An In_Pd center (site 3 of 4) in Nb2PtPd9 [P4/mmm] (1 out of 18) was studied in PET-OMAD-S (machine-learned potential), where its energy of substitution equals 1.25 eV.
Within SCAN, a Sb_Nb center (3-fold site) in Ba5Nb4O15 [P-3m1] (1 out of 4) (remark: doubtful: it includes the strain energy of another functional's geometry) is found to have an energy of substitution of 5.84 eV.
Within HSE06, a Sn_Sb center in SrMn2Sb2 [P-3m1] (1 out of 12) (remark: doubtful: it includes the strain energy of another functional's geometry) is found to have an energy of substitution of 1.61 eV.
A Hf_Nb center in palmierite-type Ba3Nb2O8 (1 out of 4) was studied in rVV10 (remark: doubtful: it includes the strain energy of another functional's geometry), where its energy of substitution equals 1.09 eV.
A Zr_Sc center in Mg2ScTaO6 [R3] (1 out of 4) was studied in PBEsol, where its energy of substitution equals 1.97 eV.
Within r2SCAN, a Ge_Ti center in ilmenite-type ZnTiO3 [R-3] (1 out of 8) is found to have an energy of substitution of 4.80 eV.
Within MACE-MPA-0 (machine-learned potential), a Ni_Pt center (site 1 of 2) in Ba6Pt2PdAu [R3] (1 out of 6) is found to have an energy of substitution of 2.03 eV.
Within PBEsol, In substituting for Ni in B20 NiSi [P213] (1 in 16) is found to have an energy of substitution of 4.51 eV.
An Y_Au center in Au (1 out of 27) was studied in mBEEF (remark: doubtful), where its energy of substitution equals -2.61 eV.
A Cu_Ag center (site 2 of 2) in KAgCdSe2 [P-1] (1 out of 6) was studied in HSE06 (remark: doubtful: it includes the strain energy of another functional's geometry), where its energy of substitution equals -0.16 eV.
A Ga_Si center in TiPdSi [Pnma] (1 out of 16) was studied in PBEsol, where its energy of substitution equals 0.90 eV.
Within r²SCAN+rVV10, an As_Ge center in GeSi11 [C222] (1 out of 4) (remark: doubtful: it includes the strain energy of another functional's geometry) is found to have an energy of substitution of 0.39 eV.
Within PET-MAD-S 1.6 (machine-learned potential), Mg substituting for Ag in La5Ag2Sb [I4/mcm] (1 in 8) is found to have an energy of substitution of 0.45 eV.
Within r²SCAN+rVV10+SOC, a Hf_Y center (site 3 of 3) in Y5ScN6 [C2/m] (1 out of 15) (remark: doubtful) is found to have an energy of substitution of -0.73 eV.
Within HSE06, a Zn_Cd center (site 1 of 2) in Ba2Cd2Sb3 [C2/m] (1 out of 8) (remark: doubtful: it includes the strain energy of another functional's geometry) is found to have an energy of substitution of 0.20 eV.
Within SOGGA, Si substituting for As (next to 1 Al and 3 Ga) in Ga2Al2N3As [P1] (1 in 4) (remark: doubtful: it includes the strain energy of another functional's geometry) is found to have an energy of substitution of 0.54 eV.